First-principles data

formula & symmetry & system & theory & remark & result & observed \\
\hline
keatite (SiO2) & No. 96 & - & r²SCAN+rVV10 & doubtful: it relaxed to a cell whose proportions differ from the given one's by over 8% & calculated largest Eg near the Fermi energy 6.266 eV; calculated highest occupied to lowest unoccupied eigenvalue gap 6.266 eV & SiO2 (phase not stated): band gap = 9.0 eV (300 K) \\
chalcopyrite ZnSnSb2 & - & Re_Zn, 1 in 8 & r²SCAN & - & calculated highest occupied to lowest unoccupied eigenvalue gap 0.000 eV & - \\